Computed values

formula & space group & case & functional & result & experimental value \\
\hline
BaMgCO3F2 & No. 176 & - & DFT (PBEsol) & static dielectric constant 12.0 & - \\
NaBiHf2O6 & No. 146 & +3% uniaxial strain along [11-20] & DFT (r2SCAN) & lattice constant c 14.20 Å; density 8.365 g/cm³; mean distance to the nearest neighbour 2.113 Å; shortest distance from Na to its first shell of neighbours 2.492 Å; longest distance from Na to its first shell of neighbours 2.635 Å; mean transverse strain -0.761 % & - \\
titanium monoaluminide & No. 62 & - & HSE12s & calculated band gap 0.00 eV & TiAl (phase not stated): band gap = 0 eV (metallic, no gap) \\
AgCuZn2 & No. 59 & - & DFT (PBEsol) & volume 13.8 Å³/atom & - \\